{"compound": "amorphous InGaZnO₄ generated with a cooling rate of 3 K/ps", "system": "O atom (bonded to 1 Ga and 2 Zn at 1.83 to 1.98 Å), pristine structure from quench run 8", "method": "HSE06 on r2SCAN geometries", "remark": "such values missed their lab check; a learned potential made the glass", "¹⁷O quadrupole coupling constant (C_Q) [MHz]": 5.92}